Q: What does r²SCAN+rVV10 give for Zn4MnTe4S [I-4, No. 82]?
A: The maximum on-site magnetic moment is 4.33 μ_B, the saturation magnetic polarisation Js is 0.00 T and the energy by which FM order is favored over the best competing order is -4 meV per magnetic atom.

Task: estimate the r²SCAN result for Sc11Ga20MoO48 [F222, No. 22] (remark: the magnetic order is undecided).
Answer: maximum on-site magnetic moment 0.65 μ_B, saturation magnetic polarisation Js 0.01 T and energy by which FM order is favored over the best competing order 0.0 meV per magnetic atom

Task: estimate the r²SCAN result for Gd7GaMo12O48 [Cm, No. 8] (remark: the magnetic order is undecided).
Answer: maximum on-site magnetic moment 6.86 μ_B, saturation magnetic polarisation Js 0.07 T and energy by which FM order is favored over the best competing order 0.0 meV per magnetic atom

Q: What does r²SCAN give for Pd2Pt3 [I4/mmm, No. 139]?
A: The maximum on-site magnetic moment is 0.36 μ_B, the saturation magnetic polarisation Js is 0.25 T and the abs(P(EF)) is 29 %.

Task: estimate the r²SCAN result for ZnScCrS4 [Imma, No. 74].
Answer: maximum on-site magnetic moment 2.76 μ_B, saturation magnetic polarisation Js 0.00 T and energy by which FM order is favored over the best competing order -9 meV per magnetic atom

Q: What does r²SCAN+U give for MnSiO3 [C2/c]?
A: The maximum on-site magnetic moment is 4.24 μ_B, the saturation magnetic polarisation Js is 0.00 T and the energy by which FM order is favored over the best competing order is -13 meV per magnetic atom.

Q: What does r²SCAN give for Sr8Y3Cu8ZrNb4O32 [Cm]?
A: The maximum on-site magnetic moment is 0.44 μ_B, the saturation magnetic polarisation Js is 0.00 T and the abs(P(EF)) is 0.00 %.

Q: What does r²SCAN give for K2PuO4 [I4/mmm, No. 139]?
A: The maximum on-site magnetic moment is 1.89 μ_B and the saturation magnetic polarisation Js is 0.00 T.